With DFT-PBEsol, we obtain for LiPbBr3 (P21/m) a harmonic average of the effective mass of holes over crystal directions of 2.055 m_e, a Voigt–Reuss–Hill shear modulus of 4.08 GPa, a polycrystalline Young's modulus (Hill) of 10.71 GPa, a highest Γ-point phonon frequency of the simulation cell of 338.1 cm⁻¹, a Poisson's ratio νH in the Hill approximation of 0.313 and a longitudinal wave velocity of the polycrystalline aggregate of 1.777 km s⁻¹.